hexagonal TaSi2 (tantalum silicide) (space group P6222, no. 180), vacancy-assisted Rh migration, occupying the Si lattice site, associated with a missing Si atom by RPBE on r2SCAN geometries (remark: not checked against measurements) → solute-vacancy binding energy (positive if they attract) 0.24 eV